First-principles data

Within vdW-DF2, SrHfPtAs2 (space group I-4m2) is found to have an enthalpy of formation of -0.91 eV/atom.
TaSi₃C₄ (space group R3m, rhombohedral) was studied in optB88-vdW (remark: doubtful: it includes the strain energy of another functional's geometry), where its enthalpy of formation equals -0.14 eV/atom.
Within LDA, Ba₄SbTe₂Cl (space group I4/mmm, tetragonal) is found to have an enthalpy of formation of -1.75 eV/atom.
AlN (space group P6₃/mmc, hexagonal) was studied in PBEsol, where its enthalpy of formation equals -1.20 eV/atom. When AlN (P63mc) is measured, the formation enthalpy is -76.5 kcal/mol (298 K).
PbGe₂SeTe₂ (space group P3m1, trigonal) was studied in optB86b-vdW (remark: doubtful: it includes the strain energy of another functional's geometry), where its enthalpy of formation equals -0.23 eV/atom.
Ta3NbMo2 (space group P4/mmm) was studied in vdW-DF-cx, where its enthalpy of formation equals -0.13 eV/atom.
CsAgCaTe₂ (space group I4̄m2, tetragonal) was studied in r2SCAN, where its enthalpy of formation equals -1.20 eV/atom.
KBrCl2 (space group R-3m) was studied in RPA@r²SCAN (remark: doubtful: it includes the strain energy of another functional's geometry), where its enthalpy of formation equals -1.19 eV/atom.
CaScGa (space group P4/nmm, tetragonal) was studied in PBEsol, where its enthalpy of formation equals -0.40 eV/atom.
Within rSCAN, YScN₂ (space group Pmmn, orthorhombic) (remark: doubtful: it includes the strain energy of another functional's geometry) is found to have an enthalpy of formation of -2.07 eV/atom.
TaTi₂MoP₄ (space group Pmm2, orthorhombic) was studied in HSE06, where its enthalpy of formation equals -1.04 eV/atom.
Within PBEsol+D3(BJ), RbO₂F₂ (space group C2/m, monoclinic) (remark: doubtful: it includes the strain energy of another functional's geometry) is found to have an enthalpy of formation of -1.12 eV/atom.
TlBr₂I (space group C2/m, monoclinic) was studied in rVV10, where its enthalpy of formation equals -0.78 eV/atom.
NaLiCdO₂ (space group C2/m, monoclinic) was studied in HSE06, where its enthalpy of formation equals -1.36 eV/atom.
Within BEEF-vdW, ZrCdGa₂ (space group P4/mmm, tetragonal) is found to have an enthalpy of formation of -0.34 eV/atom.
Within SevenNet-0 (machine-learned potential), Ba₃OTe₂ (space group P3̄m1, trigonal) is found to have an enthalpy of formation of -1.94 eV/atom.